Calculated properties

Within BLYP, ordered Mg₀.₅Zn₀.₅O [Cm] (+4.5% uniaxial strain along [010]) is found to have a mean electron effective mass of 0.27 m_e.
Within GGA-PBE, pyrochlore yttrium hafnate (+1% uniaxial strain along [110]) (remark: doubtful: the differences between the cells may be largely numerical noise or rounding) is found to have a mean electron effective mass of 0.64 m_e.
Within GGA-PBE, CaTa2O6 [P42/mnm] is found to have a mean electron effective mass of 2.05 m_e.
Within r2SCAN meta-GGA, wurtzite gallium monoarsenide [P6₃mc] is found to have a mean electron effective mass of 0.05 m_e. Experimentally, GaAs (cubic, F-43m) has an electron mass of 0.067 m_e (300 K).
SiGe3N4O2 [P1] was studied in GGA-PBE, where its mean electron effective mass equals 0.37 m_e.
LaLuAl₂O₆ [I-42m] (at 6 GPa) was studied in PBE+D3(BJ), where its mean electron effective mass equals 0.71 m_e.
InGaO₃ [R3c] (+1% biaxial strain in the (10-10) plane) was studied in GGA-PBEsol, where its mean electron effective mass equals 0.17 m_e.
Li₃AsO₄ (lithium orthoarsenate) [Pnma] (on the lattice of Li3PO4) was studied in GGA-PBE, where its mean electron effective mass equals 0.64 m_e.
Sc3Al2N5 [Immm] (+1% biaxial strain in the (001) plane, other dimensions held) was studied in GGA-PBEsol, where its mean electron effective mass equals 0.31 m_e.
Pb4SSeTe2 [C2/m] was studied in rev-vdW-DF2 (remark: doubtful), where its mean electron effective mass equals 0.13 m_e.
Within r2SCAN meta-GGA, Pb2ScTaO6 [P4/mmm] (at 4 GPa) (remark: doubtful) is found to have a mean electron effective mass of 0.47 m_e.
Within GGA-PBEsol, Ca₂Nb₂O₇ (calcium pyroniobate) [Cmc2₁] is found to have a mean electron effective mass of 1.25 m_e.
ordered Ge₀.₂₅Si₀.₇₅O₂ [P3] (+1.6% uniaxial strain along [0001]) was studied in PBE+D3(BJ), where its mean electron effective mass equals 0.62 m_e.
GaAl₂N₃ [C222] was studied in GLLB-SC, where its mean electron effective mass equals 0.29 m_e.
pyrargyrite Ag3SbS3 [R3c] (-1.6% biaxial strain in the (0001) plane) was studied in PW91, where its mean electron effective mass equals 0.44 m_e.
kyanite (Al2SiO5) [P-1] was studied in GGA-PBEsol, where its mean electron effective mass equals 0.40 m_e.
GaAlSb2 [Cm] was studied in GGA-PBE, where its mean electron effective mass equals 0.09 m_e.
Within GGA-PBEsol, cubic potassium hexabromostannate(IV) [Fm-3m] is found to have a mean electron effective mass of 0.28 m_e.
Within r2SCAN+rVV10, ordered Ga₀.₆₂₅Al₀.₃₇₅Se [P3m1] is found to have a mean electron effective mass of 0.56 m_e.
Within GGA-PBE, ordered Zn₀.₅Hg₀.₅S [P-4m2] (on the lattice of CdHgS2) is found to have a mean electron effective mass of 0.05 m_e.
Within GGA-PBE, LaNbO₄ (lanthanum orthoniobate) [I4₁/a] (+1.5% shear strain between [110] and [001]) (remark: doubtful) is found to have a mean electron effective mass of 3.34 m_e.
HgZn7SeTe7 [Pm] (+2% uniaxial strain along [001], other dimensions held) was studied in r2SCAN meta-GGA, where its mean electron effective mass equals 0.11 m_e.
CdZn₃S₂Se₂ [Cmm2] was studied in GGA-PBEsol, where its mean electron effective mass equals 0.12 m_e.
Within GGA-PBEsol, Mg₃Zn₂Cd₃Se₈ [Pm] (on the lattice of Mg3Zn2Cd3S8) is found to have a mean electron effective mass of 0.10 m_e.